SCAN+rVV10 predicts that Rb2AgBiF6 (Fm-3m) has a heat of formation of -2.4 eV per atom. vdW-DF-C09 gives Ca7Bi3O2 (I4/mmm) a heat of formation of -1.8 eV per atom. optPBE-vdW gives tetragonal Pt5SnSb (platinum tin antimonide) (P4/mmm) a heat of formation of -0.3 eV per atom. r2SCAN predicts that Cu2InAlSe4 (Ama2) has a heat of formation of -0.6 eV per atom. SevenNet-l3i5 (machine-learned potential) gives tetragonal La2Ni4AuSi3 (lanthanum nickel gold silicide) (P-4m2) a heat of formation of -0.7 eV per atom. MS-PBEl gives orthorhombic RbKS (rubidium potassium sulfide) (Pnma) a heat of formation of -1.1 eV per atom. HSE06 gives tetragonal Pd-Ni-Sn compound PdNiSn (P4/nmm) (remark: doubtful: it includes the strain energy of another functional's geometry) a heat of formation of -0.4 eV per atom. PBEsol gives CdAsP (R3m) a heat of formation of 0.1 eV per atom.